Calculated properties

Th$_{2}$NAsO (P1) / DFT-HSE06 / energy relative to the P3m1 order -0.983 meV/atom
Nb$_{3}$TiSi$_{2}$Sn$_{2}$ (P-3m1), P-3m1 configuration, 20% heteroatomic pairs / AM05 (remark: doubtful: it includes the strain energy of another functional's geometry) / energy relative to the P3m1 order 0.645 meV/atom
ordered PbSe$_{0.8}$Te$_{0.2}$ (P-6m2) / DFT-r2SCAN (remark: doubtful: it includes the strain energy of another functional's geometry) / energy relative to the P3m1 order -0.465 meV/atom